Task: estimate the r²SCAN result for a C dangling bond (backed by three C, a C on a Si site of the top layer) with As in place of the C near the interface of SiO2 on the polar faces of 4H-SiC (model 4) (1.1 Å into the 4H-SiC from interface 1, the Si face, (0001), of 4H-SiC against SiO2) (remark: one site in one model; one charge is only metastable; the same calculation in HSE06 missed its lab check).
Answer: thermodynamic transition level ε(+1/0) relative to the 4H-SiC valence band maximum -0.23 eV and thermodynamic transition level ε(0/-2) relative to the 4H-SiC valence band maximum 3.50 eV